Calculated properties

crystal  space group  system  theory  result
NiSi  Pnma  Os on Ni's site  r2SCAN meta-GGA  Bader charge on Os -1.67 e; μ(Os) 0 Bohr magnetons; relaxation volume ΔV_rel 6.0 Å³; shortest osmium-silicon distance 2.33 angstrom; shortest osmium-nickel distance 2.68 angstrom
Ru2Al3  I4/mmm  Os on Ru's site  r2SCAN meta-GGA  Bader charge on Os -3.66 e; μ(Os) 0 Bohr magnetons; relaxation volume ΔV_rel 0.4 Å³; shortest osmium-aluminum distance 2.52 angstrom; shortest osmium-ruthenium distance 3.04 angstrom
Nb  Im-3m  Os migration by the vacancy mechanism, on Nb's site, paired with a vacancy of Nb  r2SCAN meta-GGA  Bader charge on Os in the most stable configuration -1.94 e; magnetic moment of Os in the lowest-energy state 0 Bohr magnetons; defect relaxation volume in the ground state -13.1 Å³; shortest Os-Nb distance in the lowest-energy state 2.77 angstrom
cubic titanium monocarbide  Fm-3m, no. 225  vacancy-mediated migration of osmium, on Ti's site, paired with a vacancy of Ti  r2SCAN meta-GGA  Bader charge on Os in the most stable configuration 0.61 e; magnetic moment of Os in the lowest-energy state 0 Bohr magnetons; defect relaxation volume in the ground state -2.7 Å³; shortest Os-C distance in the lowest-energy state 2.03 angstrom